At the DFT-PBEsol level, trigonal ScLaAl₂Si₂ [P3̄m1, #164] shows a bulk modulus of 87 GPa.

According to MACE-MPA-0 (machine-learned potential), trigonal Ba₂BO₃Cl [P3̄m1, #164] has a bulk modulus of 43 GPa.

According to DFT-PBEsol, tetragonal Sc₃ZnAl₂ [P4/mmm, #123] has a bulk modulus of 83 GPa.

According to MACE-MPA-0+D3(BJ) (machine-learned potential), trigonal In₃AlAs₂Sb₂ [P3m1, #156] has a bulk modulus of 49 GPa.

At the DFT-PBEsol level, orthorhombic TiNbRu₃Ag [Amm2, #38] shows a bulk modulus of 234 GPa.

At the Stillinger-Weber (force field) level, orthorhombic Hg₃S₂Se [Cmc2₁, #36] shows a bulk modulus of 62 GPa.

At the DFT-PBEsol level, orthorhombic In₅AlSb₆ [Pmm2, #25] shows a bulk modulus of 44 GPa.

At the hybrid DFT (HSE06) level, tetragonal VIrAl₂ [P4/mmm, #123] shows a bulk modulus of 200 GPa.

At the DFT-PBEsol level, orthorhombic TiIr [Pnma, #62] shows a bulk modulus of 224 GPa.

According to SevenNet-0 (machine-learned potential), Cs2PdClBr3 [Amm2] has a bulk modulus of 8 GPa.

According to SevenNet-0 (machine-learned potential), monoclinic Rb₂ZrF₄Cl₂ [C2/m, #12] has a bulk modulus of 14 GPa.

At the DFT (r2SCAN) level, cubic CsCdCl3 [Pm-3m] shows a bulk modulus of 36 GPa.

At the MACE-MPA-0 (machine-learned potential) level, hexagonal Sc₃GaO [P6₃/mmc, #194] shows a bulk modulus of 91 GPa.

According to hybrid DFT (HSE06), CuAsS [P-3m1] has a bulk modulus of 69 GPa.

According to PET-OMAD-S (machine-learned potential), tetragonal K₂ZnSiS₄ [I4̄, #82] has a bulk modulus of 32 GPa.

At the DFT-PBEsol level, HfTi3P2 [I4mm] shows a bulk modulus of 167 GPa.

At the PET-MAD-S 1.6 (machine-learned potential) level, tetragonal TiNbZn₂ [P4/mmm, #123] shows a bulk modulus of 125 GPa.

At the DFT-PBEsol level, chalcopyrite cadmium silicon diarsenide shows a bulk modulus of 67 GPa.

According to DFT-PBEsol, trigonal BaPbWO₆ [P312, #149] has a bulk modulus of 77 GPa.

According to DFT-PBEsol, orthorhombic Ni₅Sn [Cmmm, #65] has a bulk modulus of 202 GPa.

According to DFT-PBEsol, tetragonal SrAuZn₂Ge [I4mm, #107] has a bulk modulus of 74 GPa.

According to DFT-PBEsol, monoclinic Ti₂VGeSi₅ [C2, #5] has a bulk modulus of 159 GPa.

According to HSEsol, cubic Ca₃GaO [Pm3̄m, #221] has a bulk modulus of 56 GPa.

According to DFT-PBEsol, tetragonal GaAl₂As₂Bi [I4̄m2, #119] has a bulk modulus of 59 GPa.